First-principles data

Cr5Al2C3 (R-3m), (01-12) surface; the study of adsorption in BEEF-vdW (on RPBE's structures); spread of the adsorption energy of H over BEEF-vdW's ensemble: 0.13 eV
GdNi₂Sn (Fm3̄m), (110) facet, slab: large; the study of adsorption in BEEF-vdW (on RPBE's structures); spread of the adsorption energy of H over BEEF-vdW's ensemble: 0.08 eV
Sr₂Au₃In₆ (P6̄2m), (112̄1) facet; the study of adsorption in BEEF-vdW (on RPBE's structures); spread of the adsorption energy of H over BEEF-vdW's ensemble: 0.10 eV; spread of the adsorption energy of O over BEEF-vdW's ensemble: 0.41 eV; spread of the adsorption energy of H less that of O over BEEF-vdW's ensemble: 0.46 eV
ScCu₂In₅ (Cmcm), (010) facet, slab: large; the study of adsorption in BEEF-vdW (on RPBE's structures); spread of the adsorption energy of H over BEEF-vdW's ensemble: 0.14 eV; spread of the adsorption energy of S over BEEF-vdW's ensemble: 0.21 eV; spread of the adsorption energy of H less that of S over BEEF-vdW's ensemble: 0.23 eV